Formula & Symmetry & System & Functional & Remark & Result \\
\hline
VW₂SiGe₅ & Cm & - & PBEsol & - & N(E) within ~0.4 eV of EF 0.325 states/eV per atom; enthalpy of mixing ΔH_mix from the C2/m end members VW₂Si₆ and VW₂Ge₆ 11.96 meV atom⁻¹ \\
In3GaN3As & Pm & Cd substituting for In (next to 3 N), 16.7% Cd & PBEsol & - & N(E) within ~0.4 eV of EF 0.097 states/eV per atom \\
HfPtSe₂Te₂ & - & nanosheet & PBEsol & - & N(E) within ~0.4 eV of EF 0.257 states/eV per atom \\
W₂C & P3̄1m & boron at the carbon position (B_C) (site 1 of 2), 1 in 9 & PBE & - & N(E) within ~0.4 eV of EF 0.538 states/eV per atom \\
WTi3O8 & Cmmm & - & r2SCAN+rVV10 & doubtful & N(E) within ~0.4 eV of EF 0.477 states/eV per atom \\
orthorhombic PtSi & Pnma & gold at the platinum position (Au_Pt), 1 in 16 & SCAN & - & N(E) within ~0.4 eV of EF 0.254 states/eV per atom \\
Pt₆Li₆Zn₂SnGe & Fmm2 & - & r2SCAN & - & N(E) within ~0.4 eV of EF 0.364 states/eV per atom \\
Al₂NP & R3̄m & carbon at the nitrogen position (C_N), 1 in 7 & PBEsol & doubtful & N(E) within ~0.4 eV of EF 0.178 states/eV per atom \\
CoSi₂ & I4/mmm & aluminum at the silicon position (Al_Si), under -0.8% of biaxial strain in the (001) plane, 1 in 16 & PBEsol & - & N(E) within ~0.4 eV of EF 0.390 states/eV per atom \\
Hf₄C₃N & R3̄m & neutral vacant nitrogen site (Va_N), 32-atom cell & r2SCAN+SOC & - & N(E) within ~0.4 eV of EF 0.167 states/eV per atom \\
AlSb & - & neutral aluminum antisite on the antimony site (Al_Sb) in a sheet, 36-atom cell & PBEsol & - & N(E) within ~0.4 eV of EF 0.497 states/eV per atom \\
Sr₂NbTiO₆ & P4/mmm & neutral vacant oxygen site (Va_O) (next to 1 Nb and 1 Ti), 30-atom cell & PBEsol & - & N(E) within ~0.4 eV of EF 0.306 states/eV per atom \\